Calculated properties

PbSnSSe (space group P2/m), +1.6% biaxial strain in the (010) plane, other dimensions held | PBEsol | strain-induced change in total energy 5.405 meV/atom | mean in-plane stress σ∥ (positive = tensile) 1.988 GPa